DFT results

r2SCANh gives tetragonal zircon BVO a theoretical width of the largest electronic gap close to EF of 3.707 eV and a theoretical E_gap (HOMO-LUMO) of 3.707 eV.
DFT-r2SCAN gives Mg2Cd2SeTe3 (space group Pm) a K0 of 41 GPa.
PBEsol+DMFT gives Pt4NiAg (space group P4/mmm) a largest screened d-shell local moment in the paramagnetic phase of 0.367 μB, a largest unscreened (instantaneous) d-shell local moment of 1.073 μB and a quasiparticle mass enhancement of 1.290.
DFT (LDA) predicts that a neutral vacancy on the palladium sublattice (V_Pd) in BaPd2Ge (space group P63/mmc) (32-atom cell) has a density of states within about 0.4 eV of the Fermi energy of 0.574 states/eV per atom.
DFT-r2SCAN predicts that Fe8Pt7Sb (space group Fmmm) (close pair) has a minimum distance between the two antimony atoms of 3.045 Å.
TASK gives a 2D sheet of Ca2CdI6 (space group C2/m) (1 layer) an electron affinity χ of 3.1 eV.
rev-vdW-DF2 gives the BaSc4Al5 (110) surface (space group P4/mmm) (9.8 Å film) a WF of 3.3 eV.
DFT-HSE06 predicts that zinc at the gallium position (Zn_Ga) (site 2 of 8) in ordered GaP0.625As0.375 (space group P3m1) (1 in 24) (remark: doubtful: it includes the strain energy of another functional's geometry) has a ΔE_sub of 1.1 eV.